Calculated properties

compound	system	method	remark	site-to-site standard deviation of the formation energy in charge state +1 [eV]	σ(E_form) over sites (q = -1, hydride only at q = -1) [eV]
interstitial H in amorphous Al-Sn-Zn oxide (Al:Sn:Zn = 1:2:4)	Fermi level at the conduction band minimum, against ½H2	HISS	a learned potential made the glass; not checked against measurements	0.36	0.41